Simulation summary

compound; symmetry; theory; result
Ba3Fe2O5Te; P4/mmm, No. 123; r²SCAN; "rms displacement along one axis at 0 K (Ba) 0.036 Å; rms displacement along one axis at 0 K (Fe) 0.041 Å; rms displacement along one axis at 0 K (O) 0.061 Å; rms displacement along one axis at 0 K (Te) 0.039 Å"
indium gallium aluminum oxide (InGa2AlO6); C2/c, No. 15; r²SCAN; "rms displacement along one axis at 0 K (In) 0.033 Å; rms displacement along one axis at 0 K (Ga) 0.036 Å; rms displacement along one axis at 0 K (Al) 0.044 Å; rms displacement along one axis at 0 K (O) 0.052 Å"
TlPO4; Cmcm; r²SCAN; "rms displacement along one axis at 0 K (Tl) 0.033 Å; rms displacement along one axis at 0 K (P) 0.041 Å; rms displacement along one axis at 0 K (O) 0.061 Å"
La2Si3O9; P63/m, No. 176; r²SCAN; "rms displacement along one axis at 0 K (La) 0.036 Å; rms displacement along one axis at 0 K (Si) 0.042 Å; rms displacement along one axis at 0 K (O) 0.060 Å"
SrRuO3; Pnma; r²SCAN; "rms displacement along one axis at 0 K (Sr) 0.040 Å; rms displacement along one axis at 0 K (Ru) 0.029 Å; rms displacement along one axis at 0 K (O) 0.058 Å"
Ga2TeS4; I4/m, No. 87; r2SCAN+rVV10; "rms displacement along one axis at 0 K (Ga) 0.045 Å; rms displacement along one axis at 0 K (Te) 0.041 Å; rms displacement along one axis at 0 K (S) 0.052 Å"
Lu6RuO12; R-3; r²SCAN; "rms displacement along one axis at 0 K (Lu) 0.030 Å; rms displacement along one axis at 0 K (Ru) 0.030 Å; rms displacement along one axis at 0 K (O) 0.055 Å"
CuSnSbS4; Imma; r²SCAN; "rms displacement along one axis at 0 K (Cu) 0.054 Å; rms displacement along one axis at 0 K (Sn) 0.041 Å; rms displacement along one axis at 0 K (Sb) 0.043 Å; rms displacement along one axis at 0 K (S) 0.054 Å"
SmPS4; I41/acd, No. 142; r²SCAN; "rms displacement along one axis at 0 K (Sm) 0.038 Å; rms displacement along one axis at 0 K (P) 0.047 Å; rms displacement along one axis at 0 K (S) 0.055 Å"
Zn3MnS4; P3m1; r²SCAN; "rms displacement along one axis at 0 K (Zn) 0.048 Å; rms displacement along one axis at 0 K (Mn) 0.051 Å; rms displacement along one axis at 0 K (S) 0.051 Å"
molybdenum zinc nitride (Mo3Zn2N); P4132, No. 213; r²SCAN; "rms displacement along one axis at 0 K (Mo) 0.035 Å; rms displacement along one axis at 0 K (Zn) 0.040 Å; rms displacement along one axis at 0 K (N) 0.052 Å"
In(IO3)3; P63; r²SCAN; "rms displacement along one axis at 0 K (In) 0.038 Å; rms displacement along one axis at 0 K (I) 0.040 Å; rms displacement along one axis at 0 K (O) 0.068 Å"
Sr6CuRu2O12; C2/m; r²SCAN; "rms displacement along one axis at 0 K (Sr) 0.041 Å; rms displacement along one axis at 0 K (Cu) 0.038 Å; rms displacement along one axis at 0 K (Ru) 0.030 Å; rms displacement along one axis at 0 K (O) 0.062 Å"
strontium indium rhodium oxide (Sr3InRhO6); R-3c, No. 167; r²SCAN; "rms displacement along one axis at 0 K (Sr) 0.038 Å; rms displacement along one axis at 0 K (In) 0.033 Å; rms displacement along one axis at 0 K (Rh) 0.029 Å; rms displacement along one axis at 0 K (O) 0.056 Å"
strontium calcium oxide (SrCaO2); I41/amd, No. 141; r²SCAN; "rms displacement along one axis at 0 K (Sr) 0.038 Å; rms displacement along one axis at 0 K (Ca) 0.047 Å; rms displacement along one axis at 0 K (O) 0.061 Å"
platinum scandium tantalum oxide (PtScTaO6); P42nm, No. 102; r²SCAN; "rms displacement along one axis at 0 K (Pt) 0.024 Å; rms displacement along one axis at 0 K (Sc) 0.041 Å; rms displacement along one axis at 0 K (Ta) 0.027 Å; rms displacement along one axis at 0 K (O) 0.053 Å"